Computed values

Crystal; Symmetry; System; Functional; Remark; Result
Ti5O9; P-1; In substituting for Ti (site 1 of 6), 1 in 10; HSE12s; -; "net spin magnetic moment per cell 3 Bohr magnetons; maximum atom-resolved spin moment 0.649 Bohr magnetons"
K3CaHP2O8; C2/m; neutral Ca vacancy, 60-atom cell; MS-B86bl; -; "net spin magnetic moment per cell 2 Bohr magnetons; maximum atom-resolved spin moment 0.216 Bohr magnetons"
SnCaO₃; R3̄; scandium-on-tin substitution (ScSn), 25% Sc; SCAN+rVV10; -; "net spin magnetic moment per cell 0.999 Bohr magnetons; maximum atom-resolved spin moment 0.160 Bohr magnetons"
TiO2-II; Pbcn; Co substituting for Ti, 6.25% Co; r2SCAN; doubtful: the run may have ended in a false, metastable or unconverged electronic or spin state; "net spin magnetic moment per cell 5 Bohr magnetons; maximum atom-resolved spin moment 3.147 Bohr magnetons"
ordered Rb₀.₅K₀.₅FeSe₂; C2; nickel-on-iron substitution (NiFe) (site 2 of 2), 1 in 8; PBEsol; -; "net spin magnetic moment per cell 2 Bohr magnetons; maximum atom-resolved spin moment 2.710 Bohr magnetons"
γ-Mg₂GeO₄; -; hydrogen-on-oxygen substitution (HO), 1 in 32; PBEsol; -; "net spin magnetic moment per cell 1 Bohr magnetons; maximum atom-resolved spin moment 0.155 Bohr magnetons"
Nb₄Ta₃N₇; P3m1; bismuth-on-tantalum substitution (BiTa) (site 3 of 3), 16.7% Bi; HISS; doubtful; "net spin magnetic moment per cell 0.248 Bohr magnetons; maximum atom-resolved spin moment 0.025 Bohr magnetons"
FeTiTe; F4̄3m; chlorine-on-tellurium substitution (ClTe), 1 in 16; HSE06; -; "net spin magnetic moment per cell 1 Bohr magnetons; maximum atom-resolved spin moment 1.779 Bohr magnetons"
Mg5CrSi6O18; Ima2; far pair; MS-B86bl; -; "net spin magnetic moment per cell 8 Bohr magnetons; maximum atom-resolved spin moment 3.697 Bohr magnetons"
TlYSeTe; R3m; zirconium-on-yttrium substitution (ZrY), 1 in 7; LDA; doubtful: the moment doesn't fit the electron count, so bands are partly filled on this k-mesh; "net spin magnetic moment per cell 0.502 Bohr magnetons; maximum atom-resolved spin moment 0.293 Bohr magnetons"
In2Al6P5As3; P3m1; neutral P vacancy (site 1 of 5), 48-atom cell; HSE06; doubtful; net spin magnetic moment per cell 1 Bohr magnetons
hcp Ni; P63/mmc; Nb substituting for Ni, 1 in 36; PBEsol; doubtful; net spin magnetic moment per cell 18.56 Bohr magnetons
Tl₂CaBr₄; P1̄; neutral missing bromine atom (VBr) (2-fold site), 35-atom cell; PBEsol; -; "net spin magnetic moment per cell 1 Bohr magnetons; maximum atom-resolved spin moment 0.155 Bohr magnetons"
TiSi₃C₄; P3m1; phosphorus-on-carbon substitution (PC) (site 4 of 8), 12.5% P; PBEsol; doubtful; "net spin magnetic moment per cell 0.216 Bohr magnetons; maximum atom-resolved spin moment 0.049 Bohr magnetons"
MnCsO₆At; P312; neutral cesium self-interstitial (Csᵢ), 27-atom cell; r2SCAN; -; "net spin magnetic moment per cell 8 Bohr magnetons; maximum atom-resolved spin moment 2.671 Bohr magnetons"
Cr₂VScO₆; R3; neutral antisite scandium on the chromium sublattice (Sc_Cr) (site 2 of 2), 40-atom cell; vdW-DF2; -; "net spin magnetic moment per cell 13 Bohr magnetons; maximum atom-resolved spin moment 2.643 Bohr magnetons"
CuAsF5; C2/c; -; rVV10; -; "net spin magnetic moment per cell 4 Bohr magnetons; maximum atom-resolved spin moment 0.730 Bohr magnetons"
NaPS₃; P2₁/m; chlorine-on-sulfur substitution (ClS) (site 1 of 5), 1 in 24; EV93; -; "net spin magnetic moment per cell 1.007 Bohr magnetons; maximum atom-resolved spin moment 0.229 Bohr magnetons"
InAl5P3Sb3; P3m1; Cd substituting for In, 1 in 4; TPSSh; doubtful; "net spin magnetic moment per cell 0.000 Bohr magnetons; maximum atom-resolved spin moment 0.000 Bohr magnetons"
ZnB₂C₈N₈; -; neutral antisite carbon on the nitrogen sublattice (CN) (site 2 of 2) in a sheet, 19-atom cell; GAM; -; "net spin magnetic moment per cell 1 Bohr magnetons; maximum atom-resolved spin moment 0.272 Bohr magnetons"
SnPb₅S₂Te₄; Pm; neutral antisite lead on the tellurium sublattice (PbTe) (site 3 of 4), 24-atom cell; r2SCAN; -; "net spin magnetic moment per cell 1.926 Bohr magnetons; maximum atom-resolved spin moment 0.519 Bohr magnetons"
VSb₂Se₄; C2/m; neutral missing vanadium atom (Va_V) (site 2 of 2), 28-atom cell; r2SCAN+rVV10; -; "net spin magnetic moment per cell 7.011 Bohr magnetons; maximum atom-resolved spin moment 2.499 Bohr magnetons"
Li₂GeF₆; P4₂/mnm; platinum-on-lithium substitution (PtLi), 1 in 8; vdW-DF-cx; -; "net spin magnetic moment per cell 1 Bohr magnetons; maximum atom-resolved spin moment 0.803 Bohr magnetons"
orthorhombic SiS₂; -; ruthenium-on-silicon substitution (RuSi), 1 in 16; MS-B86bl; -; "net spin magnetic moment per cell 2 Bohr magnetons; maximum atom-resolved spin moment 1.145 Bohr magnetons"
RbICl; P1̄; calcium-on-rubidium substitution (CaRb), 1 in 10; r2SCAN; -; "net spin magnetic moment per cell 1 Bohr magnetons; maximum atom-resolved spin moment 0.333 Bohr magnetons"
HNiOF; R3m; palladium-on-nickel substitution (PdNi), 1 in 7; r2SCAN; doubtful: the run may have ended in a false, metastable or unconverged electronic or spin state; net spin magnetic moment per cell 10 Bohr magnetons
K2AlH5; P4/mmm; neutral Cu interstitial, 32-atom cell; r2SCAN+D3(BJ); -; "net spin magnetic moment per cell 1 Bohr magnetons; maximum atom-resolved spin moment 0.031 Bohr magnetons"
YSc5InN7; R3m; Mn substituting for Sc (site 2 of 5), 1 in 15; r2SCAN; -; "net spin magnetic moment per cell 4 Bohr magnetons; maximum atom-resolved spin moment 3.589 Bohr magnetons"
Ti4Cr2C3N3; P3m1; Cl substituting for C (site 3 of 3), 1 in 12; HSE06; -; "net spin magnetic moment per cell 15.49 Bohr magnetons; maximum atom-resolved spin moment 2.561 Bohr magnetons"
chalcopyrite AlCuS₂; -; hafnium-on-aluminum substitution (HfAl), 1 in 10; r2SCAN+D3(BJ); -; "net spin magnetic moment per cell 1 Bohr magnetons; maximum atom-resolved spin moment 0.448 Bohr magnetons"
Ga7CoN8; P4/mmm; far pair; r2SCAN; doubtful: the run may have ended in a false, metastable or unconverged electronic or spin state; "net spin magnetic moment per cell 4.007 Bohr magnetons; maximum atom-resolved spin moment 1.945 Bohr magnetons; E_int of the pair (< 0 for attraction) 1.058 eV"
PdCs₃H₅; P4/mbm; neutral missing palladium atom (VPd), 36-atom cell; optPBE-vdW; -; "net spin magnetic moment per cell 0.003 Bohr magnetons; maximum atom-resolved spin moment 0.000 Bohr magnetons"